Y2TaNbO8 (P2) by r2SCAN -> mean distance from the Y site to its 8 nearest neighbours 2.367 Å
Ni4YCsAs4 (C2/m) by PBEsol -> mean distance from the Y site to its 8 nearest neighbours 2.987 Å
M'-type yttrium orthotantalate by PBE -> mean distance from the Y site to its 8 nearest neighbours 2.395 Å